{"compound": "hydroxylated SnO2(110) surface of rutile carrying 4.7 terminal plus 4.7 bridging OH per nm²", "system": "adsorbed product of the step O-GaMe2* + H2O → O-GaMe(OH)* + CH4 (earlier: GaMe3 binds at O-H and loses Me as CH4), coverage 0.78 per nm²", "method": "r²SCAN on r²SCAN+rVV10 geometries", "remark": "the product may have lower forms", "adsorption-induced vacuum level shift ΔE_vac (relative to the surface without adsorbate) [eV]": -0.16}
{"compound": "hydroxylated (001) surface of monoclinic HfO2 with 7.6 bridging OH groups per nm²", "system": "adsorbed product of the step O-H* + MgCp2 → O-Mg(C5H5)* + CpH, coverage 0.95 per nm²", "method": "r²SCAN on r²SCAN+rVV10 geometries", "remark": "the product may have lower forms", "adsorption-induced vacuum level shift ΔE_vac (relative to the surface without adsorbate) [eV]": 0.29}
{"compound": "hydroxylated monoclinic ZrO2(-111), with 4.5 bridging OH per nm²", "system": "reacted HI (split into I (on Zr) and H (on O)), coverage 0.75 per nm²", "method": "r²SCAN on r²SCAN+rVV10 geometries", "remark": "other products may be lower", "adsorption-induced vacuum level shift ΔE_vac (relative to the surface without adsorbate) [eV]": 0.46}
{"compound": "bare GaAs(110)", "system": "intact adsorbed O2, coverage 0.74 per nm²", "method": "r²SCAN on r²SCAN+rVV10 geometries", "remark": "a bond of the surface opens", "adsorption-induced vacuum level shift ΔE_vac (relative to the surface without adsorbate) [eV]": 0.05}